First-principles data

Mg2CuAs2O8 (P-1), (001) surface, 18.6 Å film by HISS => magnetization M 0.08 μB/atom
La4Fe3CoSn4N4 (I-42m, no. 121) by GGA-PBEsol => magnetization M 0.45 μB/atom
Sr2IrCuO6 (I4/m, no. 87), (100) slab, film 5.3 angstroms in thickness by r²SCAN (remark: not the ground state) => magnetization M 0.01 μB/atom
TiAu2 (I4/mmm, no. 139), (101) slab, film 9.5 angstroms in thickness by HSE06 => magnetization M 0.46 μB/atom
VNiSi (Pnma, no. 62), (010) slab, film 3.5 angstroms in thickness by GGA-PBEsol => magnetization M 0.31 μB/atom
Fe4Pt4Ni (I4/mmm), (100) surface, 4.0 Å film by r²SCAN => magnetization M 1.80 μB/atom
CrRh3 (I4/mmm), (100) surface, 7.5 Å film by TASK (remark: doubtful) => magnetization M 0.46 μB/atom
Fe2Co3Pd3 (P-1) by GGA-PBEsol => magnetization M 1.47 μB/atom